Calculated properties

| Compound | Space group | Functional | Result |
|---|---|---|---|
| Ti$_4$CN$_3$ | P2/c | r²SCAN | reflectance (450 nm) 26 %; reflectance (550 nm) 19 %; reflectance (633 nm) 62 %; reflectance (650 nm) 68 % |
| GaMg$_2$Ge | P2$_1$/m | r²SCAN | volume 19.7 Å³/atom |
| PtAg2Zn6 | C2/c | r²SCAN | mean Bader basin volume (Pt) 20.2 Å³; mean Bader basin volume (Ag) 17.9 Å³; mean Bader basin volume (Zn) 13.0 Å³ |
| Ag$_2$BaSiTe$_2$S$_2$ | C2 | r²SCAN+rVV10 | energy above hull 72 meV/atom; cohesive energy 3.89 eV/atom; density 5.45 g/cm³; formation energy with spin-orbit coupling -0.817 eV/atom |
| Cu$_2$Bi$_2$LaO$_4$S$_2$ | I4/mmm | r²SCAN+rVV10 | states at the Fermi level 0.37 per eV per atom |
| Rb3Cu8S6 | C2/m | r²SCAN | states at the Fermi level 0.34 per eV per atom |
| TlErMgBr6 | P-31c | r²SCAN+rVV10 | electron mass (in the ab plane) 0.74 m_e; electron mass (along c) 1.6 m_e |
| Cu$_2$NiCa$_8$ | C2/m | r²SCAN+rVV10 | permittivity at 633 nm (ε1) -8.7; permittivity at 633 nm (ε2) 6.8 |
| C12H19NOZn | P-1 | r²SCAN+rVV10 | bulk over shear modulus 2.89; longitudinal sound speed 3.45 km/s; transverse sound speed 1.68 km/s; mean sound speed 1.88 km/s; Debye temperature 275 K; minimum lattice thermal conductivity 0.91 W/(m K) |
| HfSc$_2$Se$_4$ | C2/m | r²SCAN | field gradient Vzz (Sc) -2.15 ×10²¹ V/m²; field gradient's asymmetry (Sc) 0.01; quadrupole coupling size (Sc) 11.4 MHz; highest NQR line (Sc) 2.45 MHz; field gradient Vzz (Hf) -19.5 ×10²¹ V/m²; field gradient's asymmetry (Hf) 0.59 |
| RhLiF$_5$ | C2/c | r²SCAN | hole mass (along c) 2.6 m_e |
| BaIr2Ga2 | I4/mmm | r²SCAN | interband ε2 (0.5 eV) 19; interband ε2 (0.75 eV) 26; interband ε2 (1 eV) 36; interband ε2 (1.25 eV) 36; interband ε2 (1.5 eV) 25; interband ε2 (2 eV) 21 |
| Al$_5$Ga$_3$Ca$_2$ | P$\bar{4}$m2 | r²SCAN | volume 20.3 Å³/atom |
| PaCs$_2$F$_7$ | C2/c | r²SCAN | electrons per atom (filled shells, Cs 5p) 5.9; band centre from the valence band top (filled shells, Cs 5p) -4.28 eV; electrons per atom (filled shells, Pa 6d) 1.3; band centre from the valence band top (filled shells, Pa 6d) -2.63 eV; electrons per atom (filled shells, Pa 5f) 1.3; band centre from the valence band top (filled shells, Pa 5f) -1.57 eV |
| Sr$_7$Ge$_3$N$_2$ | Cmmm | r²SCAN | interband ε2 (0.5 eV) 7.8; interband ε2 (0.75 eV) 4.9; interband ε2 (1 eV) 5.4; interband ε2 (1.25 eV) 5.6; interband ε2 (1.5 eV) 7.8; interband ε2 (2 eV) 10 |
| InNaP$_2$S$_6$ | Fdd2 | r²SCAN+rVV10 | mean electron mass 1.10 m_e |